- a free-standing (100) film of 6 cation layers cut from polar orthorhombic (Pca21) ZrO2, polar axis c, 1×2 cell, bare, doped with 1 Ba for Zr and 1 O vacancy per 51 Å² cell, dopants in the second cation layer: PBEsol on r2SCAN+rVV10 geometries (remark: the same calculation in r2SCAN+rVV10 missed its lab check; includes a lasting rearrangement of the host) segregation energy from the film's middle (negative if favorable) -0.778 eV per Ba